DFT results

Formula & Symmetry & System & Theory & Valence band maximum below the vacuum level [eV] \\
\hline
MgHg2Zn2Se5 & I-4m2 & (100) surface, 6.2 Å film & DFT-HSE06 & 5.94 \\
LiZnCl3 & - & neutral Cl vacancy (2-fold site) in a sheet, 40-atom cell & DFT (LDA) & 6.01 \\
Ag₂HgSiSe₃Te (010) surface & Cm & 4.2 Å thin film & DFT-PBEsol & 5.34 \\
KBaBi & - & (112̄0)-cut slab, ca. 12 Å thick & DFT-HSE06 & 2.54 \\